According to PBE, a (010)-oriented slab of WGeSi (~8 Å slab cut parallel to {001} of the tetragonal parent structure, with Ta occupying the outermost Ge sites) has a mean NN distance of 2.672 angstrom, a height difference Δz between the highest and lowest atoms of 7.048 angstrom and a substituent–host nearest-neighbor distance in the film of 2.715 angstrom.
According to r2SCAN+D3(BJ), a free-standing 2D crystal of triclinic ordered Al0.25In0.75Se (No. 1) (4L) has a mean NN distance of 2.541 angstrom, a height difference Δz between the highest and lowest atoms of 17.85 angstrom and an average interlayer spacing of 4.865 angstrom.